Calculated properties

PBE0-D3(BJ)//ωB97X-D3(BJ) predicts that the gas-phase dissociative electron attachment e⁻ + RhCp(N2) → Rh(N2) + Cp⁻ (remark: not checked against measurements; a ground state's spin is unsure) has a 0 K thermochemical threshold energy of 1.39 eV. CCSD(T)//ωB97X-D3(BJ) predicts that dissociative ionization of gaseous Ge(OH)₃ to Ge(OH)₂⁺ + OH + 2e⁻ by electron impact (remark: not checked against measurements) has a 0 K thermochemical threshold energy of 11.86 eV. CCSD(T)//ωB97X-D3(BJ) predicts that the gas-phase dissociative electron attachment e⁻ + SiMe2F → SiMe2 + F⁻ (remark: not checked against measurements) has a 0 K thermochemical threshold energy of 2.14 eV. ωB97M-V//ωB97X-D3(BJ) gives the gas-phase dissociative electron attachment e⁻ + SO(OH)2 → S(OH)2⁻ + O (parent molecule: sulfurous acid) (remark: not checked against measurements) a 0 K thermochemical threshold energy of 4.97 eV. r2SCAN-D4//ωB97X-D3(BJ) predicts that the gas-phase dissociative ionization e⁻ + ScMe → Sc⁺ + CH3 + 2 e⁻ (remark: not checked against measurements; an electronic state is unsure) has a 0 K thermochemical threshold energy of 8.58 eV. ωB97M-V//ωB97X-D3(BJ) predicts that the dissociative attachment process e + SnH₃F → H⁻ + SnH₂F in the gas phase (remark: not checked against measurements) has a 0 K thermochemical threshold energy of 2.41 eV. ωB97M-V//ωB97X-D3(BJ) gives the gas-phase dissociative ionization e⁻ + (SiMe2OMe)2O → CH3Si(O)(CH3)OSi(CH3)2OCH3⁺ (rearranged) + CH3 + 2 e⁻ (parent molecule: 1,3-dimethoxytetramethyldisiloxane) (remark: not checked against measurements) a 0 K thermochemical threshold energy of 8.78 eV. B2GP-PLYP-D3(BJ)//ωB97X-D3(BJ) gives the gas-phase dissociative ionization e⁻ + CuCp(CO) → CuCp⁺ + CO + 2 e⁻ (remark: not checked against measurements) a 0 K thermochemical threshold energy of 9.79 eV.